DFT results

compound  space group  theory  optical permittivity ε_opt  ionic permittivity  n  optical birefringence  reflectivity below the band gap  electronic dipole polarizability [Å³ per formula unit]
tetragonal In2Te2Se  I4_1md  r2SCAN and r2SCAN+rVV10  6.02  2.82  2.45  0.097  0.177  29.9